ruthenium metal (Ru) (P63/mmc), S_Ru at the (0001) I2 stacking fault / RPBE on r2SCAN geometries (remark: not checked against measurements; a lower structure may be missing) / segregation energy (on the site nearest the fault plane, negative if bound): -0.570 eV
NiAl (Pm-3m), Cr on Al's site at the antiphase boundary on (112), with a shift of 1/2[11-1] / RPBE on r2SCAN geometries (remark: not checked against measurements) / segregation energy (on the site nearest the fault plane, negative if bound): -0.261 eV
iridium (Ir) (Fm-3m), La substituting for Ir at the (111) coherent twin boundary / PBEsol on r2SCAN geometries (remark: not checked against measurements; the reference site may not be converged) / segregation energy (on the site nearest the fault plane, negative if bound): -0.063 eV / segregation energy (on the lowest site near the fault, negative if bound): -0.189 eV
GaP (F-43m), As on P's site at the antiphase boundary on (110), after sliding sideways from the ideal structure, charge 0 / PBEsol on rescaled r2SCAN geometries (VASP) (remark: not checked against measurements; the reference site may not be converged) / segregation energy (on the site nearest the fault plane, negative if bound): 0.026 eV / segregation energy (on the lowest site near the fault, negative if bound): -0.008 eV
silicon (Si) (Fd-3m), Bi substituting for Si at the (111) coherent twin boundary, charge state 0, with its electron or hole retained, as under heavy doping / HSE06 on r2SCAN geometries (VASP) (remark: not checked against measurements; the cell has little or no gap) / segregation energy (on the site nearest the fault plane, negative if bound): -0.046 eV / segregation energy (on the lowest site near the fault, negative if bound): -0.052 eV
rhodium aluminide (RhAl) (Pm-3m), Nb_Rh at the (110) APB, displacement vector 1/2[1-11], after lateral displacement from the ideal structure / RPBE on r2SCAN geometries (remark: not checked against measurements; the guest's magnetic state differs between sites) / segregation energy (on the site nearest the fault plane, negative if bound): -0.579 eV
silicon carbide (SiC) (P63mc), one V atom replacing one Si atom at the (5,3)-type triple Shockley SF on (0001), 4H, Zhdanov sequence towards the Si face, q = +1 / PBEsol on rescaled r2SCAN geometries (VASP) (remark: not checked against measurements; uncertain by about 0.01 eV from the potential step across the fault) / segregation energy (on the site nearest the fault plane, negative if bound, from the bulk's cubic site, from the side of the polar fault on which the guest's energy is lower): 0.114 eV / segregation energy (on the lowest site near the fault, negative if bound, from the bulk's cubic site, from the side of the polar fault on which the guest's energy is lower): 0.056 eV
hafnium (Hf) (P63/mmc), Sn_Hf at the (0001) I2 stacking fault / RPBE on r2SCAN geometries (remark: not checked against measurements) / segregation energy (on the site nearest the fault plane, negative if bound): -0.416 eV